Computed values

Formula & Symmetry & Case & experimental value & Theory & Onset of strong absorption (10 per μm) [eV] & Reflectance at 589 nm [%] & Refractive index at 589 nm & Extinction coefficient at 589 nm & Refractive index at 193 nm & Extinction coefficient at 193 nm \\
\hline
tetragonal Be8CoIrAl2 & P-4m2, no. 115 & superlattice, 2/2 stacking & - & r²SCAN & 1.089 & 47.99 & 4.719 & 1.894 & 2.085 & 2.625 \\
trigonal K6OSe2 & P-3m1, no. 164 & - & - & CAM-B3LYP & 6.174 & 6.559 & 1.689 & 0.000 & 2.115 & 0.247 \\
LaGaTeSe & Pm & 4 + 4 superlattice & - & HSE06 & 2.152 & 40.72 & 4.500 & 0.341 & 1.360 & 2.418 \\
tetragonal ScN & P42/mnm, no. 136 & - & ScN (Fm-3m): refractive index = 2.46 & B1WC & 4.198 & 17.58 & 2.444 & 0.000 & 2.450 & 1.589 \\
orthorhombic AlGaS2Te & Pmm2, no. 25 & superlattice, 2/2 stacking & - & TASK & 3.738 & 15.82 & 2.321 & 0.000 & 2.763 & 1.527 \\
tetragonal Zn4S2SeTe & I-4, no. 82 & - & - & mTASK & 4.277 & 16.25 & 2.351 & 0.000 & 2.851 & 1.297 \\
ZnSiO3 & R3c & - & ZnSiO3 (amorphous): refractive index = 1.65 (at 589 nm) & r²SCAN & 6.192 & 9.639 & 1.901 & 0.000 & 2.201 & 0.179 \\
monoclinic CaZnP & C2/m, no. 12 & - & - & r²SCAN & 2.039 & 39.30 & 4.271 & 0.602 & 1.128 & 1.885 \\
tetragonal ZrSnSi2O8 & I-4, no. 82 & superlattice, 1/1 stacking & - & SCAN & 4.432 & 11.87 & 2.051 & 0.000 & 2.303 & 0.502 \\
tetragonal MgZnC & P4/nmm, no. 129 & superlattice, 1/1 stacking & - & LDA & 2.525 & 31.71 & 3.555 & 0.269 & 2.232 & 2.717 \\
ZrCuSiAs-type LaZnAsO & P4/nmm & - & - & TASK & 3.251 & 24.87 & 2.990 & 0.002 & 1.829 & 2.097 \\
tetragonal CuAgSc2S4 & I-4, no. 82 & superlattice, 1/1 stacking & - & GGA-PBEsol & 2.044 & 35.92 & 3.888 & 0.614 & 1.853 & 1.431 \\
PbSeS & P2/m & 1 + 1 superlattice & - & HSE06 & 1.662 & 25.32 & 2.903 & 0.562 & 1.584 & 1.878 \\
chalcopyrite CuAlS2 & I-42d, no. 122 & - & refractive index = 2.4 (chalcopyrite) & PBEsol+D3(BJ) & 2.994 & 25.18 & 3.012 & 0.077 & 2.997 & 1.524 \\
Ga2SSe2 & I41md & - & - & r2SCAN+rVV10 & 3.432 & 19.87 & 2.609 & 0.004 & 2.188 & 1.975 \\
trigonal Mg4ZnHgAs4 & P3m1, no. 156 & superlattice, 1/1 stacking & - & WC & 1.359 & 44.94 & 4.492 & 1.573 & 0.887 & 2.341 \\